DFT results

YTiSbO$_{6}$ [P312]
functional: r2SCAN
formation enthalpy: -2.84 eV/atom